Calculated properties

Crystal & System & Theory & Remark & Bader charge of the Sn atom (in the top atomic layer (a threefold site)) [e] \\
\hline
In-adatom-stabilized clean InN(0001)-(2×2) surface & neutral Sn atom on In's site, 1.30 nm² slab cell & r²SCAN+rVV10 & its electronic state is in doubt; the polar slab has an unscreened field & 1.15 \\